Formula, Space group, System, Theory, Calculated energy gap [eV]
V₂Mo₃Cr₄ (101̄0), "P3̄m1, #164", 7.3 Å slab, HSEsol, 0.0
HfTaSi2C4, P3m1, "(11-20) surface, 4.9 Å film", HSE06, 0.0